First-principles data

Cu3Al (Pmmn), stoichiometric compound, cell setting with a < b / r²SCAN + transition-state theory with r²SCAN vibrations (remark: this method missed its lab check on diffusion in compounds; leaves out a mechanism that could be faster; a lower path may exist) / Arrhenius activation energy at 300 °C of the net-transport (not tracer) diffusivity of whole formula units (along b): 2.15 eV / log10 of the net-transport (not tracer) diffusivity of whole formula units in cm²/s at 100 °C (along b): -30.0 / log10 of the net-transport (not tracer) diffusivity of whole formula units in cm²/s at 300 °C (along b): -19.8 / log10 of the net-transport (not tracer) diffusivity of whole formula units in cm²/s at 400 °C (along b): -17.0 / prefactor of the net-transport (not tracer) diffusivity of whole formula units (along b): 0.1 cm²/s / activation volume of the net-transport (not tracer) diffusivity of whole formula units (along b): 0.89 atomic volumes
ZrAl (Cmcm), Al-rich by 0.2 at.% / PBEsol + transition-state theory with r²SCAN vibrations (remark: the same calculation in r2SCAN missed its lab check on diffusion in compounds; a lower path may exist) / Arrhenius activation energy at 300 °C of the net-transport (not tracer) diffusivity of whole formula units (along c): 3.69 eV / log10 of the net-transport (not tracer) diffusivity of whole formula units in cm²/s at 100 °C (along c): -52.2 / log10 of the net-transport (not tracer) diffusivity of whole formula units in cm²/s at 300 °C (along c): -35.2 / log10 of the net-transport (not tracer) diffusivity of whole formula units in cm²/s at 400 °C (along c): -30.3
TiSi (titanium monosilicide) (Pnma), exactly stoichiometric / r²SCAN + transition-state theory with r²SCAN vibrations (remark: this method missed its lab check on diffusion in compounds; leaves out a mechanism that could be faster; a lower path may exist) / Arrhenius activation energy at 300 °C of the net-transport (not tracer) diffusivity of whole formula units (along a): 5.81 eV / log10 of the net-transport (not tracer) diffusivity of whole formula units in cm²/s at 100 °C (along a): -76.6 / log10 of the net-transport (not tracer) diffusivity of whole formula units in cm²/s at 300 °C (along a): -49.2 / log10 of the net-transport (not tracer) diffusivity of whole formula units in cm²/s at 400 °C (along a): -41.6 / prefactor of the net-transport (not tracer) diffusivity of whole formula units (along a): 80 cm²/s / activation volume of the net-transport (not tracer) diffusivity of whole formula units (along a): 1.50 atomic volumes
ZrSi (zirconium monosilicide) (Cmcm), Si-rich by 0.2 at.% / RPBE + transition-state theory with r²SCAN vibrations (remark: the same calculation in r2SCAN missed its lab check on diffusion in compounds; a lower path may exist) / Arrhenius activation energy at 300 °C of the net-transport (not tracer) diffusivity of whole formula units (along b): 5.23 eV / log10 of the net-transport (not tracer) diffusivity of whole formula units in cm²/s at 100 °C (along b): -71.1 / log10 of the net-transport (not tracer) diffusivity of whole formula units in cm²/s at 300 °C (along b): -46.6 / log10 of the net-transport (not tracer) diffusivity of whole formula units in cm²/s at 400 °C (along b): -39.7